Computed values

r²SCAN predicts that tetragonal La4Ag6O4Se5 (I4/mmm, #139) has an energy of formation of -1.88 eV per atom. r²SCAN predicts that hexagonal Hf6Hg2Se (P-62m, #189) has a shear modulus of 53 GPa and a Young's modulus of 139 GPa. r²SCAN gives hexagonal Ta3Mn3BeSi2 (P-62m, #189) a density of 10.26 g/cm³, a cohesive energy of 5.63 eV/atom and a states at Fermi level of 0.277 per eV per atom. GGA-PBE predicts that scheelite-type NaIO4 has a bulk modulus of 25 GPa. r²SCAN+D4 gives C4S4F6 (P-1) a density of 2.09 g/cm³ and an energy above competing phases of 263 meV/atom. HSE06 with spin-orbit coupling predicts that Li2AuP (C2/c) has a band gap with spin-orbit coupling in HSE06 of 0.25 eV, a spin splitting at the valence edge in HSE06 of 0.000 meV, a Rashba coefficient of the valence edge in HSE06 of 0.00 eV Å, a spin splitting at the conduction edge in HSE06 of 0.000 meV, a Rashba coefficient of the conduction edge in HSE06 of 0.00 eV Å and a valley splitting of the valence edge in HSE06 of 0.000 meV. GGA-PBE predicts that hexagonal HfW2Be3 (P6/mmm, #191) has a volume of 14.2 Å³ per atom. PBEsol+DMFT at 600 K with a fixed double counting, paramagnetic gives tetragonal WMn2Co4Ge (P4/mmm, #123) (double counting: fixed, kelvin: 600) a paramagnet's gap by DMFT of 0.0 eV, a paramagnet's largest lasting local moment along one axis by DMFT of 3.5 μB and a largest instantaneous local moment along one axis by DMFT of 3.65 μB. r²SCAN predicts that monoclinic K3NiSiO5 (Pc, #7) has a density of 2.71 g/cm³, an energy above competing phases of 34 meV/atom and a cohesive energy of 4.63 eV/atom. HSE predicts that orthorhombic Ba2InBSe5 (Pmc2_1, #26) has a calculated band gap of 2.41 eV. a learned potential, on a structure that the potential relaxed and DFT didn't gives rhombohedral La3CoO6 (R-3, #148) a volume by a learned potential, on a structure that it relaxed and DFT didn't of 13.88 Å³ per atom, a formation energy by a learned potential, on a structure that it relaxed and DFT didn't of -3.013 eV per atom and an energy above rivals by a learned potential, on a structure that it relaxed and DFT didn't of 155 meV per atom. r²SCAN+U gives YMnFeO4 (P2/m) an energy of formation of -2.60 eV per atom.